Computed values

a 4-atom Cu cluster on bare TiN(111), ending in Ti, lowest heaped or upright form; GGA-PBEsol (remark: the slab's magnetism may be an artefact); shortest Cu-Cu distance within the cluster 2.37 Å; shortest distance to a surface Ti atom 2.48 Å; net Bader charge on the cluster -1.79 e; net Hirshfeld spin moment on the cluster 0.0 μB; adhesion energy against the free cluster frozen in this shape (positive if bound) 8.92 eV
cluster of 2 Cu atoms on α-cristobalite SiO₂(101) terminated by 2.4 OSi(CH3)3 and 2.4 OH groups per square nanometer, energetically best arrangement flat on the substrate; r2SCAN+rVV10 (remark: may include a change of the surface itself; an atom lies within the surface); shortest Cu-Cu distance within the cluster 2.22 Å; shortest distance to a surface H atom 1.91 Å; net Bader charge on the cluster 0.16 e; net Hirshfeld spin moment on the cluster 0.0 μB; adhesion energy against the free cluster frozen in this shape (positive if bound) 1.71 eV
cluster of 3 Cu atoms on the bare RuAl(110) surface, energetically best arrangement flat on the substrate; GGA-PBEsol; shortest Cu-Cu distance within the cluster 2.47 Å; shortest distance to a surface Ru atom 2.39 Å; net Bader charge on the cluster -0.51 e; net Hirshfeld spin moment on the cluster 0.0 μB; adhesion energy against the free cluster frozen in this shape (positive if bound) 7.36 eV